fluorinated (-111) face of monoclinic-phase HfO2 carrying 18.3 fluorine atoms per square nanometer, surface Hf atom (bonded to 4 F and 4 O; 2.2 Å below the adsorbate-free surface's top heavy atom) beside intact adsorbed XeF2, areal coverage of 0.76 per square nanometer | PBEsol ΔSCF on r²SCAN+rVV10 geometries (remark: its lab check passed, but had no case like this; the surface is metastable, as it has a lower form; its calibration, in a metal, may not carry over; a bond of the surface opens; less sure for a transition metal in a compound) | Hf 4f7/2 core-level binding energy (CLBE, from the surface's pre-adsorption vacuum level, aligned to one measured peak): 24.23 eV